Simulation summary

Crystal; Symmetry; System; Functional; Remark; Result
GaN; -; Ge–F complex (Ge_Ga–F_N), ground-state structure at each charge state q; hybrid DFT (HSE06); not checked against measurements; "relaxation volume (charge +1, Fermi level at the valence band top) 5.8 Å³; relaxation volume (charge +1, Fermi level at the conduction band bottom) 11.9 Å³; slope of the formation energy with tensile biaxial strain in the (001) plane (charge +1, Fermi level at the valence band top) -160 meV/%; slope of the formation energy with tensile strain under uniaxial stress along [100] (charge +1, Fermi level at the valence band top, minimum over orientations) -75 meV/%; slope of the formation energy with tensile strain under uniaxial stress along [100] (charge +1, Fermi level at the valence band top, maximum over orientations) -13 meV/%"
α-Al₂O₃; -; N–Ge complex (N_O–Ge_Al), ground-state structure at each charge state q; DD-r2SCAN; not checked against measurements; "relaxation volume (charge +1, Fermi level at the valence band top) 3.6 Å³; relaxation volume (charge +1, Fermi level at the conduction band bottom) 11.7 Å³"
H₃O⁺-assisted Si–O bond scission of SiF₃-OH by aqueous H₃PO₄; -; 3 extra explicit H2O, [preassociated etchant] = 1 M, associative mechanism; ωB97M-V/SMD//B3LYP-D4; this method missed its lab check; Gibbs energy of the product complex relative to the separated reactants (25 °C) 35.9 kJ/mol
Bi substituting for W in amorphous W₄N; -; mean value over the sites sampled; RPBE on r2SCAN geometries; "not checked against measurements; a learned potential made the glass; only 1 site gave a value; sites were chosen for an easy hop of the host's atom"; "barrier to hop into a neighbouring W vacancy 0.28 eV; activation energy of the vacancy hop relative to W's own (barrier difference less binding) -2.34 eV"
interstitial O in amorphous In-Ga-Zn oxide (In:Ga:Zn = 2:1:1); -; mean over sites; HSE06 + transition-state theory with r2SCAN prefactors; "a learned potential made the glass; not checked against measurements; it may sooner change its charge at most sites; a lower hop is often missed"; "log10 of the lowest-barrier hop's rate per second (charge -2, the spare oxide ion moves on, at 100 °C) 0.7; log10 of the lowest-barrier hop's rate per second (charge -2, the spare oxide ion moves on, at 250 °C) 4.3"
Si(111), with one H on each top Si atom, then modified (added HF: 5.2 per nm²); -; recoil ejection of H from the surface, kick along the outward normal to the H atom, which has 1 H-Si bond to the surface and lies 1.44 Å below the highest atom, 1.15 nm² cell at 0 K; r2SCAN molecular dynamics; this method missed its lab check on differences between elements' cohesive energies; "threshold recoil energy 4.06 eV; ratio of the threshold recoil energy to the frozen-atom removal energy 1.09"
an extra Na atom in amorphous Ta4N; -; relaxed from the largest voids, mean over sites; RPBE on r2SCAN geometries; "the same calculation in r2SCAN missed its lab check; a learned potential made the glass; single hops understate the barrier to diffusion"; "barrier of the easiest single hop 1.92 eV; solution energy at the easiest hop's saddle (against bulk Na) 4.54 eV"
AlTi; No. 123; L1₀ structure, [100] tensile loading, all other stress components relaxed; DFT (r2SCAN); "this method missed its lab check; run without spin, though a magnetic state lies lower at the highest stress; in r2SCAN an instability sets in before the peak; the crystal gives way abruptly"; ideal tensile strength (first peak of the true stress) 17.6 GPa
hydroxylated α-cristobalite SiO₂(101) (single silanols, 4.9 OH/nm²); -; "band of the bend of OH bonded to Si (mixed with the bend of OH bonded to Ge; the higher in wavenumber of 2 such; one mode per cell) at the reacting site before the step Ge-O-H* + HfCl4 → Ge-O-HfCl3* + HCl (earlier: GeCl4 binds at O-H and loses Cl as HCl, then H2O replaces the grafted group's Cl with OH, releasing HCl (three times)), cell covering 1.6 square nanometres"; r2SCAN+rVV10; not checked against measurements; infrared intensity (per cell, field normal to the surface) 21 km/mol
Co; No. 194; oxygen atoms inserted at random interstitial positions, 3.1 for every 100 sites of the host lattice, starting from ferromagnetic order, stationary atoms, mean over transport directions; r2SCAN + Kubo-Greenwood on PBEsol geometries; "not checked against measurements; functionals differ widely on it; this functional tends to overestimate metals' moments"; "residual resistivity of one spin channel alone (spin parallel to the starting moments) 46 μΩ cm; residual resistivity of one spin channel alone (spin antiparallel to the starting moments) 77 μΩ cm"
gas-phase ligand exchange Ru(Me-amd)2(CO)2 + SiH(CH3)3 → RuH(Me-amd)(CO)2 + Si(CH3)3(N(C(CH3)(NCH3))(CH3)); -; Me-amd: N,N'-dimethylacetamidinate; r2SCAN-D4//ωB97X-D3(BJ); "not checked against measurements; part of the path wasn't followed, so the barrier may be higher"; activation enthalpy at 298 K (from separated reactants, singlet path) 83.6 kJ/mol
one Ni adatom on the Se-terminated face of free-standing Janus WSSe monolayer (2H phase); -; -; hybrid DFT (HSE06); such values missed their lab check; "transition level above valence band (+1/0) 0.65 eV; transition level below conduction band (+1/0) 1.59 eV; transition level relative to the vacuum level (+1/0) -5.16 eV; transition level above valence band (0/-1) 2.57 eV; transition level below conduction band (0/-1) -0.34 eV; transition level relative to the vacuum level (0/-1) -3.24 eV"
Hf adatom on a free-standing 1H-MoSe₂ monolayer with two neighbouring V_Se2 column vacancies, top and bottom Se missing in each; -; relaxed adsorbed position, 77 atoms per periodic cell of the sheet; HSE06+rVV10 on r2SCAN+rVV10 geometries; -; "highest filled level relative to the vacuum (on the atom's side) -5.32 eV; lowest empty level relative to the vacuum (on the atom's side) -4.48 eV"
AlN; -; Zr–Zn complex (Zr_Al–Zn_Al), charge -1, spin 1/2, about Cs symmetry, nucleus: Zr with 5 N at 1.99 to 2.70 Å, part of the defect and with the most spin; PBEsol on HSE06 geometries; "hardly checked against measurements for such a metal; much of the isotropic part may be the PAW potential's error; the isotropic part is numerically unsure by about 3 MHz; the orbital term is left out, and may be large; the isotropic part lacks core polarization"; isotropic ⁹¹Zr hyperfine coupling a 68.1 MHz
clean (111) surface of copper; -; "N atom (bonded to 2 C and Zr, and to Cu of the surface; one of 3 alike) of intact adsorbed ZrCp(NMe2)3, surface concentration Γ = 0.67 nm⁻²"; r2SCAN+rVV10; -; "bond length N-C 1.46 Å; bond length N-Zr 2.15 Å; bond length N-Cu (to the surface) 2.22 Å; height above the adsorbate-free surface's top heavy atom 2.5 Å"
ZrO₂:N,H in the polar Pca21 orthorhombic phase, 1.56% N and 1.56% H anion-site substitution; -; Zr₃₂O₆₂NH supercell, zero stress; DFT (LDA); not checked against measurements; "Hill bulk modulus 226 GPa; Hill shear modulus 109 GPa"
clean (111) surface of iridium; -; "O atom (in C5H7O2; bonded to C, and to Ir of the surface; O-C 1.26 Å, O-surface Ir 2.16 Å) of the adsorbed product of the step Cu(acac)2 → Cu(acac)* + acac*, surface concentration Γ = 0.98 nm⁻²"; PBEsol ΔSCF on r2SCAN+rVV10 geometries; "its lab check passed, but had no case like this; the product may have lower forms"; core-level O 1s binding energy (from the Fermi level, calibrated to one measured line) 531.10 eV
4H-SiC; -; C–Al complex (Cᵢ–Al_Si), 4H polytype, charge +1, on the Si site with 4 C at 1.89 to 1.90 Å and the C site with 4 Si at 1.89 Å, atom: Si with 4 C at 1.84 to 1.88 Å, 2.6 Å from the defect; PBEsol ΔSCF on r2SCAN geometries; "such values missed their lab check; the frozen core may make Si's shifts 10 to 20% too large"; "core-level Si 2p binding-energy shift (relative to the same site in the perfect crystal) 0.76 eV; core-level Si 2p binding-energy shift (relative to the mean over Si's sites in the perfect crystal) 0.78 eV"
V-substituted SiGe (F-43m, 1.56% V occupancy on the Si site, 3.7×10²⁰ cm⁻³); -; long-range-ordered alloy, regularly spaced neutral dopants, constrained to the pristine r2SCAN cell, no SO coupling; DFT (r2SCAN); not checked against measurements; Fermi level below the valence band edge (undoped host with as many holes in jellium) 0.190 eV
the aqueous oxidation of the Si-H bond of SiH(SiH3)2-H (a cluster model of silicon) by H2O2; -; 6 further explicit waters, etchant at 1 mol/L, multistep oxidation; B3LYP-D4/C-PCM; this method missed its lab check; Gibbs energy rise at 25 °C (between the two points that set ωB97M-V's barrier) 139.0 kJ/mol
a-Ga-Zn-O (Ga:Zn = 1:1) containing an H_i defect; -; realization no. 5 of the 162-atom cell; HSE06 + transition-state theory with r2SCAN prefactors; "a learned potential made the glass; the activation energy is too high, to judge by measurements"; "log10 of the defect's diffusivity in cm²/s (charge +1, at 100 °C) -15.0; log10 of the defect's diffusivity in cm²/s (charge +1, at 200 °C) -12.2"
La,Nb-codoped polar orthorhombic ZrO₂ (Pca2₁) with 6.25% La and 6.25% Nb on the cation sites; -; film orientation (001), -2% biaxial strain, single quasi-random Zr₂₈La₂Nb₂O₆₄ supercell, lowest unconstrained path located for switching 32 formula units; HSE06 on r2SCAN+rVV10 geometries; -; calculated band gap (at the transition state) 4.7 eV
surface reaction COH* → CO* + H* over ZrSi₂(021), Si-terminated, axes c < a < b; -; -; r2SCAN+rVV10//rev-vdW-DF2; not checked against measurements; reaction energy (each species adsorbed separately) -0.81 eV
non-polar orthorhombic (Pbcn) Hf0.5Zr0.5O2 with Ti on 12.5% of the cation sites; -; clamped to the polar phase's (001) plane at -2% biaxial strain, in its own lowest orientation, one quasi-random Hf14Zr14Ti4O64 cell; HSE06 on r2SCAN+rVV10 geometries; not checked against measurements; energy relative to the polar Pca21 film -62.1 meV per formula unit
GaP; No. 216; indium on the gallium site at the undissociated screw dislocation, Burgers vector 1/2⟨110⟩, line along ⟨110⟩, core structure: glide set, reconstructed with a double period, one defect per 15.4 Å of line; HSE06 on r2SCAN geometries; the same calculation in r2SCAN missed its lab check in Si; "binding energy to the dislocation (positive if they attract, Fermi level 0.4 eV above the valence band) 0.39 eV; binding energy to the dislocation (positive if they attract, Fermi level 1.74 eV above the valence band) 0.39 eV"
wurtzite ZnO; P63mc; Mg on Zn's site next to Sn on Zn's site, charge +1, spin 1/2, about Cs symmetry, nucleus: O with 4 Zn at 1.96 to 1.99 Å, 3.79 Å from the atom with the most spin; r2SCAN on HSE06 geometries; "probably depends on the cell's size; in a test radical the isotropic part was over 25% off the all-electron value"; "isotropic ¹⁷O hyperfine coupling a -18.5 MHz; axial ¹⁷O hyperfine coupling b (A∥ = a + 2b) -0.71 MHz"
clean Si₀.₇₅Ge₀.₂₅(001)-(2×1) at the in-plane lattice constant of Si (−1.0% strain); -; reaction N (adatom) + Si (top layer) → N (top layer) + Si (adatom) (an adatom's exchange into the top layer), cell cross-section 2.36 nm² parallel to the surface; r2SCAN+rVV10; one random arrangement of the alloy; "zero-point correction to the activation barrier -0.04 eV; zero-point correction to the reaction energy -0.04 eV"
monoclinic HfO2; P21/c; Ca on Hf's site next to N on O's site, charge -2, spin 1/2, on the O site with 4 Hf at a mean 2.20 Å, about C1 symmetry, nucleus: Hf with 6 O at 2.08 to 2.24 Å and 1 N at 2.19 Å, 2.19 Å from the atom with the most spin; hybrid DFT (HSE06); the isotropic part lacks core polarization; "isotropic ¹⁷⁷Hf hyperfine coupling a -20.7 MHz; axial ¹⁷⁷Hf hyperfine coupling b (A∥ = a + 2b) -0.96 MHz"
AlOs; No. 221; Ga-on-Os substitution; RPBE on r2SCAN geometries; not checked against measurements; solution energy (against bulk Ga and bulk Os) 0.47 eV
monoclinic Ga₂O₃; -; Ge–C complex (Ge_Ga–C_O), ground-state structure at each charge state q; hybrid DFT (HSE06); not checked against measurements; "relaxation volume (charge -1, Fermi level at the valence band top) 8.0 Å³; relaxation volume (charge -1, Fermi level at the conduction band bottom) 0.5 Å³; slope of the formation energy with tensile biaxial strain in the (001) plane (charge -1, Fermi level at the valence band top) -143 meV/%; slope of the formation energy with tensile strain under uniaxial stress along [100] (charge -1, Fermi level at the valence band top) -63 meV/%"
ZrC; No. 225; vacancy-mediated Os diffusion, C-site species + V_C pair, chemical-potential range cut off by elemental precipitation or spontaneous vacancies, stability against other compounds not imposed; RPBE on r2SCAN geometries; "the same calculation in r2SCAN missed its lab check; diffusion in real samples may be far faster"; "activation energy of diffusion with equilibrium vacancies (Zr-rich) 1.32 eV; activation energy of diffusion with equilibrium vacancies (C-rich) 2.20 eV"
Ge; -; P–As complex (P_Ge–As_Ge), total spin moment of 0 μB in the +2 charge state and 1 μB in the +1 charge state; hybrid DFT (HSE06); "the pair isn't bound at some charges; from an extrapolated curve; such values missed their lab check"; "relaxation energy (charge +1, from the geometry of charge +2) 0.22 eV; Huang Rhys factor (charge +1, from the geometry of charge +2) 16"